DFT results

According to PBEsol, Fe4Ni5 (I4/mmm) has a magnetic moment per atom of 1.52 μB/atom. At the r²SCAN level, Rh2CoPtAl4 (R-3m, rhombohedral) (remark: doubtful) shows an atomic volume of 13.2 Å³ per atom. According to HSE06, Pb3MgS4 (P4/mmm, tetragonal) (biaxially strained by +3% in the (001) plane) has a strain along the (001) plane normal of -0.946 %. At the r²SCAN level, SrLa3Mg4 (P4/mmm, tetragonal) shows a bulk modulus of 30 GPa. According to MACE-MPA-0 (machine-learned potential), Hf3Fe (Pnma, orthorhombic) has an arithmetic mean of the Voigt and Reuss shear moduli of 37.07 GPa, a Young's modulus (Voigt–Reuss–Hill average) of 99.86 GPa, a relative energy vs. the Cmcm polymorph of 15.12 meV/atom, a Poisson's ratio (Voigt–Reuss–Hill average) of 0.347, an aggregate compressional wave velocity VP of 3.541 km s⁻¹ and a transverse elastic wave velocity in the polycrystal of 1.714 km s⁻¹. According to PBEsol, Hg4SSe3 (Pmm2, orthorhombic) has an arithmetic mean of the Voigt and Reuss shear moduli of 14.45 GPa, a Young's modulus (Voigt–Reuss–Hill average) of 39.77 GPa, a Poisson's ratio (Voigt–Reuss–Hill average) of 0.376, an aggregate compressional wave velocity VP of 3.021 km s⁻¹, a transverse elastic wave velocity in the polycrystal of 1.347 km s⁻¹ and a Debye temperature from elastic constants of 149.2 K. According to HSE06, TlLi2BiCl6 (R-3, rhombohedral) (at 0.5 GPa) has a length of lattice vector a of 6.607 Å, a unit-cell edge length c of 22.90 Å, a mass per unit volume of 3.683 g/cm³, a mean nearest-neighbour distance of 2.615 Å, a distance from thallium to the closest atom in its first coordination shell of 3.213 Å and a longest Tl–neighbour distance in the first coordination sphere of 3.213 Å. According to GFN1-xTB (tight binding), Ga2Al2PAs3 (P3m1) (+1% uniaxial strain along [0001]) has a strain energy per atom of 0.782 meV/atom and a uniaxial stress σ (positive in tension) of 1.083 GPa. At the PET-OMAD-S (machine-learned potential) level, SnGe3Pb6 (I-4m2, tetragonal) shows a min. optical phonon freq. at Γ (imag. as negative) of 16.69 cm-1. At the SCAN level, Ta2Nb2AsP7 (P1, triclinic) (remark: doubtful: it includes the strain energy of another functional's geometry) shows an enthalpy of formation of -0.70 eV/atom. According to HSE06, Ge2Sn4Se5Te (P3m1, trigonal) (shear strain of +4.5% between the [1-100] and [11-20] directions) has a computed direct band gap of 0.335 eV. According to PBEsol, Ba2RuFeO6 (P4/mmm, tetragonal) (P4/mmm atomic arrangement with 33% mixed pairs) has a magnetic moment per atom of 0.44 μB/atom.